{"compound": "Cr3Sn", "space_group": "#223", "method": "SevenNet-0 (machine-learned potential)", "bulk modulus B [GPa]": 224}
{"compound": "ordered Mg0.5Zn0.5O", "space_group": "#156", "system": "(2+2) SL", "method": "HSE06 hybrid DFT", "bulk modulus B [GPa]": 135}
{"compound": "Fe3AlSiGe", "space_group": "Pmma", "system": "2 + 2 superlattice", "method": "PET-OMat-S (machine-learned potential)", "bulk modulus B [GPa]": 193}
{"compound": "SrRhNiBiSb", "space_group": "Pma2", "system": "2 + 2 superlattice", "method": "SevenNet-l3i5 (machine-learned potential)", "bulk modulus B [GPa]": 69}